compound	space group	theory	remark	relative energy E_rel (reference: Pnma structure) [meV/atom]
tetragonal germanium(II) fluoride (GeF₂)	P4₂/mnm, #136	PET-MAD-S 1.6 (machine-learned potential)	doubtful: it includes the strain energy of another functional's geometry	222.7